Simulation summary

crystal	symmetry	case	functional	result
SrV2O5	Pmmn	-	r²SCAN+U	max. atomic moment 0.71 μB; spontaneous magnetization 0.00 T; energy of the lowest non-ferromagnetic order relative to the ferromagnetic state -16 meV per magnetic atom
Ag2AlBSe4	I-4	-	AFQMC on the volume (with the RPA's size correction)	AFQMC bulk modulus 69 GPa; V0 (AFQMC) 21.53 Å³ per atom; AFQMC volume correction -1.5 %
Be2Ge2AsP3	C2	-	AFQMC on cohesion (against r²SCAN)	cohesive energy correction ΔE_coh from AFQMC 0.05 eV atom⁻¹
SrHI	P4/nmm	-	r²SCAN+rVV10	formation energy per atom -1.39 eV atom⁻¹
In2BiSb	I-42d	-	the relaxation of a second structure type (r²SCAN+rVV10)	DFT band gap change on transformation to the α-NaFeO2-type structure 0.00 eV; ΔV/V0 (original phase → α-NaFeO2 type) -20.2 %
In2SnSe	I-42d	-	r²SCAN+rVV10	formation energy per atom -0.28 eV atom⁻¹
SrSc2F8	I-42m	-	DFT-HSE06	theoretical smallest direct gap 9.15 eV
spinel magnesium thiochromite	-	-	DFT-HSE06	V/N 18.8 Å³ per atom
SrV4O9	P4/n	-	DFT-HSE06	formation energy per atom -2.77 eV atom⁻¹
LuTa7O19	P-6c2	(10-12) surface	DFT-r2SCAN	surface energy 1.25 J m⁻²
scandium carbodiimide (Sc2(CN2)3)	R-3c	(01-12) face	DFT-r2SCAN	surface energy 0.55 J m⁻²
CdGa4Sb4Se	R3m	-	r²SCAN+rVV10	net magnetization 0.00 μ_B/atom
Lu4Hf3O12	P-1	(2-10) surface	DFT-r2SCAN	surface energy 1.23 J m⁻²
FeCuAl	P4/nmm	(102) surface	DFT-r2SCAN	surface energy 1.88 J m⁻²
Zr6ZnSn	Pm-3	-	DFT-r2SCAN	shear modulus of elasticity 55 GPa; Young's modulus (Y) 140 GPa
Ba2Ir3O8 (100) surface	C2/m	-	DFT-r2SCAN	surface energy 0.69 J m⁻²